Computed values

Calculations on Cd(Al) (site 4 of 4) in Al7N2As5 (Cm) (site fraction 1/14) with PET-OMat-S (machine-learned potential) yield a substitution energy E_sub of 1.6 eV.
Calculations on a (100)-oriented marcasite ferrous disulfide surface (Pnnm) (11.0 Å thick layer) with DFT (PBEsol) yield a workfunction of 4.7 eV.